First-principles data

When PbCdTe<sub>2</sub> (#31) is calculated with DFT-PBEsol, the mean atomic volume is 30.9 Å³ per atom.
When TiPt<sub>2</sub>NiSi<sub>4</sub> (#6) is calculated with DFT-PBE, the density of states N(E) averaged over approximately E<sub>F</sub> ± 0.2 eV is 0.578 states/eV per atom.
We ran DFT-PBEsol on InGa<sub>2</sub>Al<sub>3</sub>P<sub>6</sub> (#8) (remark: doubtful) and found that its electron effective mass m* is 0.36 m₀.
When RuCu<sub>2</sub>Al<sub>6</sub> (#65) is calculated with DFT-PBEsol, the calculated density is 4.472 g cm⁻³, the ⟨d<sub>NN</sub>⟩ is 2.496 Å, the lattice parameter along the a axis is 5.744 Å, the b is 17.43 Å and the unit-cell edge length c is 5.787 Å.
We ran r2SCAN+D3(BJ) on Mg<sub>2</sub>SbSe<sub>2</sub> (#194) and found that its mean atomic volume is 24.9 Å³ per atom.
When SnSi5 (P3m1) is calculated with DFT (LDA) (remark: without LO-TO splitting), the highest optical phonon frequency at Γ is 494 cm^-1.
We ran DFT-PBE on Hf<sub>2</sub>ZrNbO<sub>8</sub> (#25) (uniaxial strain ∥ [100]: -0.75%) and found that its E(ε) − E(0) is 0.490 meV per atom and its σ<sub>uniaxial</sub> (tensile > 0) is -1.804 GPa.
When a freestanding sheet of CdC<sub>12</sub> is calculated with rev-vdW-DF2, the work function is 4.52 eV.
We ran DFT-PBEsol on Pt5AgCu3Al3 (P2/m) (-2% biaxial strain in the (100) plane) and found that its density of states N(E) averaged over approximately E<sub>F</sub> ± 0.4 eV is 0.217 states/eV per atom, its E(ε) − E(0) is 11.82 meV per atom and its average in-plane stress (σ<sub>xx</sub> + σ<sub>yy</sub>)/2 (tensile > 0) is -6.944 GPa.
We ran DFT (LDA) on Ta<sub>2</sub>NbN<sub>3</sub> (#155) (under biaxial strain of -0.8% in the (10-10) plane) and found that its wavenumber of the lowest-lying optical phonon at the Brillouin zone centre (negative if imaginary) is 224.8 cm^-1.
We ran optB88-vdW on InSb3Se3Te3 (Cm) (remark: doubtful: the gap is so narrow that the bands may be inverted) and found that its electron effective mass m* is 0.23 m₀.
We ran GFN1-xTB (tight binding) on a freestanding sheet of MoSSe (under an in-plane biaxial strain of +2%) and found that its directional harmonic mean hole mass ⟨1/m<sub>h</sub>*⟩⁻¹ is 1.258 m₀, its E(ε) − E(0) is 7.747 meV per atom and its avg. in-plane σ<sub>2D</sub> (tension > 0) is 1.879 N/m.